1. amorphous InGaZnO4, O atom (neighbours Ga at 1.92 Å (which has 5 O), Zn at 1.97 Å (4 O), Zn at 2.06 Å (5 O), In at 2.18 Å (5 O)), defect-free, quenched sample 8: DFT-r2SCAN (remark: not checked against measurements; a learned potential made the glass) O 1s BE shift (initial state only) vs. mean O BE of the defect-free film 0.16 eV
2. amorphous oxide of In and Ga in the atomic ratio 2:1, O atom (bonded to 1 In and 3 Ga at 1.96 to 2.28 Å), defect-free, quenched sample 1: DFT-r2SCAN (remark: such values missed their lab check; a learned potential made the glass; the sign means little, as η is near 1) ¹⁷O quadrupole coupling C_Q (eQV_zz/h) -1.87 MHz, electric field gradient asymmetry parameter 0.91
3. C (space group Fd-3m), Fe in an interstitial position ($\mathrm{Fe_{i}}$), charge -1, 1 unpaired electron, no free-carrier scattering, 1e20 defects/cm³: HSE06 (partly with r²SCAN force constants) + T-matrix and Boltzmann transport (remark: the same calculation in r2SCAN missed its lab check on dopants that give free carriers; leaves out scattering by the defect's spin or reorientation; rough, as its spin state depends on the k-points) mean phonon-defect scattering rate τ⁻¹ at 4 THz from the force-constant perturbation V$_{K}$ alone 18 ns⁻¹, mean phonon-defect scattering rate τ⁻¹ at 6 THz from the force-constant perturbation V$_{K}$ alone 560 ns⁻¹, mean phonon-defect scattering rate τ⁻¹ at 8 THz from the force-constant perturbation V$_{K}$ alone 140 ns⁻¹, mean phonon-defect scattering rate τ⁻¹ at 12 THz from the force-constant perturbation V$_{K}$ alone 140 ns⁻¹, mean phonon-defect scattering rate τ⁻¹ at 16 THz from the force-constant perturbation V$_{K}$ alone 240 ns⁻¹, mean phonon-defect scattering rate τ⁻¹ at 24 THz from the force-constant perturbation V$_{K}$ alone 200 ns⁻¹
4. rutile TaO$_{2}$ (space group P4$_{2}$/mnm), r2SCAN structure: DFT-PBEsol (remark: the lattice has imaginary phonons at 295 K in one or more functionals) Sharvin conductance per unit area through the (001) plane 0.936 ×10¹⁵ S/m², Sharvin conductance per unit area through the (100) plane 0.439 ×10¹⁵ S/m², Sharvin conductance per unit area through the (110) plane 0.425 ×10¹⁵ S/m², Sharvin conductance per unit area through the (101) plane 0.868 ×10¹⁵ S/m², Sharvin conductance per unit area through the (111) plane 0.817 ×10¹⁵ S/m²
5. Si(110) with a monolayer of F (one on each outermost Si atom), etch step (*Si)(*SiF)2SiF + H2O(g) + H2O(g) → (*Si)(*SiF)2Si(OH) + HF(g) + H2O(g) (H2O replacing F, with a second H2O as the proton's relay), 1.25 nm² cell: r²SCAN+rVV10 (remark: this method missed its lab check on barriers; a higher saddle may lie on the way) E$_{a}$ (from the adsorbed state) 0.89 eV, TS energy relative to isolated reactants -0.27 eV, energy barrier for the back reaction from the adsorbed product complex 0.12 eV, effective barrier (largest energy rise from an earlier to a later state along the pathway, including desorption) 1.36 eV
6. decomposition of surface-bound CH$_{3}$CH$_{2}$OH to surface-bound CH$_{3}$CH$_{2}$O and H on Rh(111) with 9.9 coadsorbed CO per nm², 1.01 nm² cell: RPBE//rev-vdW-DF2 (remark: the reactant is unbound in this method, so this means little) reaction barrier measured from the adsorbed reactant 1.44 eV
7. Ru(10-10) (clean surface), reaction SiMe3(NMe2) → C5H14NSi* + H* (by C-H scission; SiMe3(NMe2) = (dimethylamino)trimethylsilane), 0.92 nm² cell, gas at 10 Pa: transition-state theory on optB88-vdW//r²SCAN+rVV10 (remark: r2SCAN+rVV10 missed its lab check on sticking probabilities; its electronic state is in doubt; r2SCAN+rVV10's magnetism here may be an artefact) Arrhenius E$_{a}$ of the reaction from the adsorbed state at 250 °C 0.30 eV, log10 k$_{fwd}$ (k$_{fwd}$ in s⁻¹, adsorbed reactant) at 250 °C 9.8, log10 of the back-reaction rate constant in s⁻¹ at 250 °C 4.5, log10 γ (γ = reaction probability per collision) at 250 °C 0.0
8. amorphous SiBCN with 8% H (modelled as Si28B24N54C8H10), reaction B-C + H2O → B-OH + H-C of one molecule with one B-C bond, at one 1.59 Å bond picked for a low transition state, with the attacked B bonded to 2 N and 1 C, and the leaving C to 3 B and 1 Si at angles of 99°, 116° and 126° to the bond, in the product: r²SCAN+rVV10 (remark: the glass is a bond-switching model) QTAIM charge of the attacked B center 2.32 e, atoms-in-molecules (AIM) net charge of the leaving carbon -2.07 e, Bader charge of the molecule-derived O -1.44 e, Bader charge of the transferred hydrogen 0.02 e
9. Al3Sc (space group Pm-3m), Ru on Al's site: DFT-r2SCAN (remark: not checked against measurements) formation energy relative to the most stable Ru site in the extreme Al-rich limit, where a native defect has zero formation energy 0.50 eV, formation energy relative to the most stable Ru site in the extreme Sc-rich limit, where a native defect has zero formation energy 0.00 eV, E$_{f}$ − E$_{f}$,min for Ru sites at mid-range chemical potentials 0.00 eV
10. amorphous InGaZnO_x (In/Ga/Zn molar ratio 1/2/1), O atom (bonded to 1 In, 2 Ga and 1 Zn; 3.22 Å from the defect) at an O vacancy (charge +2; the missing O was bonded to 1 Ga and 3 Zn; nearest metals Zn at 2.2 Å, Zn at 2.4 Å, Ga at 2.7 Å, Zn at 2.9 Å and In at 3.5 Å): HSE06 on r²SCAN geometries (remark: such values missed their lab check; a learned potential made the glass) ¹⁷O quadrupole coupling C_Q (eQV_zz/h) 1.50 MHz
11. Cu at the Ru(0001)/Si-terminated 3C-SiC(111) coincidence interface, one solute atom per 0.76 nm², matched at 4:3 surface cells, rotated by 30°, SiC strained by 1.4% and 1.4%: RPBE (remark: the same calculation in r2SCAN missed its lab check; an idealized interface, with no sites tried inside the SiC) Rice-Wang change in cleavage work per impurity atom (negative when embrittling), impurity left on the Ru side of the cleaved interface -0.24 eV
12. monoclinic HfO$_{2}$, N substituting for O ($\mathrm{N_{O}}$), on the 4e site with 3 Hf + 1 O neighbours at a mean 2.19 Å: DFT-HSE06 (remark: not checked against measurements) PL FWHM (300 K, electron capture, initial charge 0) 0.70 eV
13. bismuth at the Σ7 (321)[-111] symmetric tilt grain boundary in fcc gold, one solute atom per 0.95 nm²: DFT-PBEsol (remark: the same calculation in r2SCAN missed its lab check) segregation energy at the preferred site with respect to the substitutional position in bulk Au (negative = exothermic) -0.69 eV
14. monoclinic Mo3Al8 (space group C2/m), aluminum-site chlorine, the 4i Al site whose nearest neighbor is Mo at 2.55 Å, cell with β = 101°: r²SCAN + defect scattering theory (remark: not checked against measurements; only the initial slope, as a whole at.% may add far less; may not be converged with the cell's size) Tr(Δρ$_{0}$)/(3c) (c → 0) 410 μΩ cm per at.%, Δρ$_{0}$,a/c in the dilute limit 244 μΩ cm per at.%, specific residual resistivity along the b axis (dilute limit) 459 μΩ cm per at.%, residual resistivity increase per at.% of defects along [001], dilute limit 506 μΩ cm per at.%
15. gas-phase dissociative ionization e⁻ + SnPhCl3 → SnCl3 + Ph⁺ + 2 e⁻: PBE0-D3(BJ)//ωB97X-D3(BJ) (remark: not checked against measurements) thermochemical onset at 0 K 11.40 eV
16. vacant O site in amorphous In–Zn oxide (In:Zn = 1:2), 156-atom sample no. 4: r²SCAN + transition-state theory (remark: a learned potential made the glass; not checked against measurements) lg(D / cm² s⁻¹) at 100 °C for q = +2 -16.5, lg(D / cm² s⁻¹) at 200 °C for q = +2 -13.5, lg(D / cm² s⁻¹) at 300 °C for q = +2 -11.6, lg(D / cm² s⁻¹) at 400 °C for q = +2 -10.3
17. Mn substitutional at the Se site of freestanding single-layer 2H-WSe$_{2}$: DFT-HSE06 (remark: such values missed their lab check) (+/0) thermodynamic transition level above the valence band edge 0.11 eV, (+/0) thermodynamic transition level below the conduction band edge 1.96 eV, Fermi-level position of the +1/0 charge-state transition, with the vacuum level as zero -5.36 eV, (0/-) thermodynamic transition level above the valence band edge 1.87 eV, (0/-) thermodynamic transition level below the conduction band edge 0.21 eV, Fermi-level position of the 0/-1 charge-state transition, with the vacuum level as zero -3.61 eV
18. (101) surface of α-cristobalite SiO$_{2}$ with a single-silanol density of 4.9 nm⁻², C atom (in C6H15HfO3; bonded to 2 H, O and C; one of 3 alike) of the adsorbed product of the step O-H* + Hf(OEt)4 → O-Hf(OEt)3* + EtOH, coverage 0.61 per nm²: PBEsol ΔSCF on r²SCAN+rVV10 geometries (remark: its lab check passed, but had no case like this; the product may have lower forms) C 1s XPS binding energy referred to the vacuum level of the surface before adsorption and calibrated to a single measured peak 291.72 eV
19. gas-phase dissociative ionization e⁻ + Se(OH)(OEt) → Se(OEt) + OH⁺ + 2 e⁻: r²SCAN-D4//ωB97X-D3(BJ) (remark: not checked against measurements) thermochemical onset at 0 K 15.77 eV
20. wurtzite GaN (space group P63mc), vacancy of Ga, charge 0, spin 3/2, about C3v symmetry: r²SCAN on HSE06 geometries spin population summed over all Ga atoms -0.06 electrons, spin population summed over all N atoms 3.06 electrons
21. reactant complex of the gas-phase reaction Si(CH3)3(N(CH3)2) + C6H5OH → Si(CH3)3(OC6H5) + HN(CH3)2, singlet; second reactant: a molecular model of a phenolic hydroxyl; surface modeled: an oxidised carbon mask, or a resist: ωB97M-V//ωB97X-D3(BJ) (remark: not checked against measurements) H − H(separated reactants) at 298 K -38.9 kJ/mol
22. polar orthorhombic HfO$_{2}$ containing Si on 3.12% of cation sites and uncompensated V_O on 3.12% of O sites, stress-free, one quasi-random Hf31SiO62 cell, uniform polarization reversal through the tetragonal structure: DFT (LDA) (remark: not checked against measurements; the tetragonal structure is distorted) ferroelectric switching barrier 68.3 meV per formula unit, energy of the switched state relative to the initial state, with the dopant sites unchanged 18.2 meV per formula unit, P$_{s}$ along c (ΔP/2) 54.5 μC/cm²
23. reaction Ir(EtCp)(chd)(g) + 9/2 H2(g) → Ir(s) + 13/2 C2H4(g), chd: 1,3-cyclohexadiene: RPBE//rev-vdW-DF2 (remark: this method missed its lab check, putting depositions too far uphill) electronic reaction energy ΔE$_{r}$ -0.11 eV, thermodynamic driving force as ΔG of reaction at 200 °C, each gas at 1 bar -1.43 eV, thermodynamic driving force as ΔG of reaction at 300 °C, each gas at 1 bar -1.79 eV, thermodynamic driving force as ΔG of reaction at 400 °C, each gas at 1 bar -2.14 eV
24. amorphous Al$_{2}$O$_{3}$ with 7.2 F/nm², reaction Al* + TMEDA(g) → Al(TMEDA)* (TMEDA = tetramethylethylenediamine) at a top Al atom (originally bonded to 2 O and 2 F), 1.11 nm² cell: r²SCAN+rVV10 (remark: not checked against measurements; one patch of a glass that a learned potential made; the surface is metastable, as it has a lower form) reaction energy for uptake of the ligand -2.18 eV
25. reactant-side complex (gas-phase protolysis, CoCl$_{2}$ + N$_{2}$H$_{4}$ → Co(NH$_{2}$NH)Cl + HCl), quartet: ωB97X-D3(BJ) H–Cl distance (bond formed in the reaction) 2.60 angstrom, Mayer bond index of the H-Cl bond that the reaction creates 0.05
26. TiN(111) fully covered by F atoms sitting where the next N layer would be, reaction F* + SiMe3(NMe2) → NMe2* + SiMe3F (SiMe3(NMe2) = (dimethylamino)trimethylsilane), 0.93 nm² cell: r²SCAN+rVV10 (remark: not checked against measurements) ΔE, separated reactants → separated products 0.67 eV
27. single Li atom adsorbed on a suspended 2H-MoTe$_{2}$ monolayer: dielectric-dependent range-separated hybrid r²SCAN (remark: such values missed their lab check) (+/0) thermodynamic transition level above the valence band edge 1.22 eV, (+/0) thermodynamic transition level below the conduction band edge 0.68 eV, Fermi-level position of the +1/0 charge-state transition, with the vacuum level as zero -4.18 eV
28. amorphous In-Ga-Zn oxide (In:Ga:Zn = 5:1:3), O atom (bonded to 4 In; 3.21 Å from the defect) at an O vacancy (charge +2; the missing O was bonded to 2 In and 1 Zn; nearest metals Zn at 2.0 Å, In at 2.4 Å, In at 2.5 Å, In at 3.4 Å and In at 3.5 Å): HSE06 on r²SCAN geometries (remark: such values missed their lab check; a learned potential made the glass) ¹⁷O quadrupole coupling C_Q (eQV_zz/h) -2.85 MHz
29. vacant O site near the interface of the Hf$_{0.5}$Zr$_{0.5}$O$_{2}$/SiO$_{2}$ stack on the (001) face of Si, 0.1 Å into the amorphous Hf0.5Zr0.5O2 from interface 3, the second interface of SiO2 with Hf0.5Zr0.5O2, at a site bonded to 1 Si + 1 Zr: DFT-HSE06 (remark: one site in one model; one charge is only metastable; a lower structure may be missing; this method missed its lab check; includes rebonding) ΔQ (+2/0) 20.0 amu^½ Å
30. aqueous cleavage of the Si-O bond of SiH-O at a corner of the cage Si4O6, whose other corners bear H (a cluster model of hydrogen silsesquioxane) by water, 3 further explicit waters, in pure water, associative path: LC-ωPBE-D3(BJ)/SMD//B3LYP-D4 (remark: this method missed its lab check; no saddle was found, so a constrained structure stands in for it) G(TS1) − G(separated reactants) for Si–O formation at 25 °C 29.2 kJ/mol
31. O⁻ production by DEA to gas-phase VOCl$_{3}$ with VCl$_{3}$ as the neutral fragment: CCSD(T)//ωB97X-D3(BJ) (remark: not checked against measurements; some of this molecule's thresholds have a large triples correction) thermochemical onset at 0 K 4.63 eV
32. amorphous Si$_{3}$N$_{4}$, surface groups: 4.3 NH$_{2}$/nm² + 4.3 NH/nm², (cyclopentadienyl)tris(dimethylamido)hafnium adsorbed on a full inhibitor layer of butanoic acid (bound by nPrCOOH + NH2* → C4H7O2* + NH3; 4.3 per nm²), 1.16 nm² cell, gas at 10 Pa: transition-state theory on r²SCAN+rVV10 (remark: not checked against measurements; one patch of a glass that a learned potential made; the slab has a lower form; with estimated vibrations) log10 of the equilibrium fractional coverage of the molecular (non-dissociated) precursor state at 250 °C, ignoring its reactions -7.6